DFT results

- O on C's site with added H near the interface of nitrided SiO2 on the polar faces of 4H-SiC, 0.9 Å into the 4H-SiC from interface 1, the Si face, (0001), of 4H-SiC against nitrided SiO2: HISS (remark: one site in one model; shallow levels aren't counted) stable charge with the Fermi level at the VBM of 4H-SiC 3 e, stable charge with the Fermi level at the CBM of 4H-SiC -1 e